{"formula": "Ag₃In₂Sn₂ (110)", "sg": "C2/m", "case": "film thickness 9.0 Å", "xc": "PBEsol", "surface energy [J/m2]": 0.47}